First-principles data

Task: estimate the r2SCAN+D3(BJ)-ATM result for Re substituting for Hf in cotunnite HfO2 in Pnma (1 in 8) (remark: doubtful: differences from other cells or methods may come from unequal k-meshes, smearings or other settings).
Answer: max. atomic spin moment m_s 1.655 Bohr magnetons

Task: estimate the DFT (r2SCAN) result for a substitutional Zn impurity at the Tl site in lead thallium osmium oxide PbTl2OsO6 in R-3 (1/6 substitution).
Answer: calculated energy gap between occupied and unoccupied states 0.000 eV